Calculated properties

r²SCAN predicts that Ag$_{2}$Bi$_{2}$SeS$_{5}$ (Cm, no. 8) (pressure: 3 GPa) has a unit-cell edge length a of 13.05 angstrom, a unit-cell edge length b of 3.862 angstrom, a c-axis lattice parameter of 10.45 angstrom, a mass density of 6.070 g/cm^3, a mean nearest-neighbour distance of 2.510 angstrom and a ⟨d⟩ from the Bi site to its 6 NNs of 2.791 angstrom.

GGA-PBEsol predicts that CaMgAuSi2 (I-4m2) (remark: without LO-TO splitting) has a highest-frequency Γ mode without LO–TO splitting of 457 1/cm.

r²SCAN gives AgBC4N4 (P-43m) a Voigt–Reuss–Hill shear modulus of 2.59 GPa, a polycrystalline Young's modulus (Hill) of 7.60 GPa, an elastic tensor component C$_{11}$ of 38.08 GPa, an elastic tensor component C$_{12}$ of 35.74 GPa and an elastic tensor component C$_{44}$ of 4.39 GPa.

HSE06 predicts that SnGeO3 (P21/c) has a theoretical energy gap of 2.81 eV.

GGA-PBEsol predicts that Cs$_{6}$AgAuSe$_{2}$ (P$\bar{6}$m2, no. 187) has a harmonic average of the effective mass of holes over crystal directions of 2.607 m_e.

r²SCAN-L predicts that In2Al2NAs3 (Amm2) (remark: doubtful: the average over energy may be far from the value at the Fermi level itself, and can even change the other way) has a density of states N(E) averaged over approximately E$_{F}$ ± 0.2 eV of 0.122 states/eV per atom.

HISS gives Lu$_{2}$Co$_{3}$NiSi$_{4}$ (I2$_{1}$2$_{1}$2$_{1}$, no. 24) a theoretical energy gap of 0.00 eV.

HSE06 predicts that Ni$_{2}$CuPb (Fm$\bar{3}$m, no. 225) (remark: without LO-TO splitting) has a highest-frequency Γ mode without LO–TO splitting of 196 1/cm.